Cr2WPt (space group Ama2) by r²SCAN (remark: doubtful: it includes the strain energy of another functional's geometry) => mixing energy relative to Cr3Pt and W3Pt in the Pm-3n structure -54.13 meV atom⁻¹